compound; case; theory; remark; result
V_O + 2 H near the a-HfO2/a-InGa3Zn2O8 interface; at a depth of 6.3 Å in amorphous InGa3Zn2O8 from interface 1; hybrid DFT (HSE06); "one site in one model; the glass itself may hold the carrier; the passivant doesn't stay bonded at the defect; a nearby site is lower; a lower state of another sort isn't counted; the defect moves or rebonds away from this site; includes a wider rearrangement of the stack; this method missed its lab check"; +4/+2 CTL referenced to the VBM of amorphous InGa3Zn2O8 2.38 eV
extra O atom at an interstitial site near the amorphous Al2O3/amorphous InGa3Zn2O8 interface; 0.9 Å into the amorphous InGa3Zn2O8 from interface 2, bonded to 1 Al + 1 In + 1 O at charge +2, bonded to 1 Ga + 1 In + 1 Zn at charge -2; DFT (r2SCAN); "one site in one model; one charge is only metastable; the glass itself may hold the carrier; the same calculation in HSE06 missed its lab check"; +1/0 CTL referenced to the VBM of amorphous InGa3Zn2O8 -0.11 eV